With GGA-PBEsol, we obtain for Hf₂WPt [P4/mmm, #123] a lowest optical phonon at the zone centre (negative if imaginary) of 96.02 cm⁻¹.
With PET-OMat-S (machine-learned potential), we obtain for Al4SiGeS10 [P1] a lowest optical phonon at the zone centre (negative if imaginary) of 49.69 cm⁻¹.
With r²SCAN, we obtain for Rb2AuBi [Cmcm] a lowest optical phonon at the zone centre (negative if imaginary) of 24.81 cm⁻¹.
Calculations on MgZn5Se6 [P-62m] with SG4 yield a lowest optical phonon at the zone centre (negative if imaginary) of -131.8 cm⁻¹.
With MACE-MPA-0 (machine-learned potential), we obtain for ScMg₃AlO₆ [R3m, #160] a lowest optical phonon at the zone centre (negative if imaginary) of 82.78 cm⁻¹.
Calculations on ZrNbMn₂Ge₂ [P4mm, #99] with PET-OMat-S (machine-learned potential) yield a lowest optical phonon at the zone centre (negative if imaginary) of 106.3 cm⁻¹.
Calculations on InGa₃P₂Sb₂ [Cmm2, #35] with MACE-MPA-0 (machine-learned potential) yield a lowest optical phonon at the zone centre (negative if imaginary) of 55.50 cm⁻¹.
With GGA-PBEsol, we obtain for B2 RuGa [Pm-3m] (-1.5% biaxial strain in the (001) plane) a lowest optical phonon at the zone centre (negative if imaginary) of 227.9 cm⁻¹.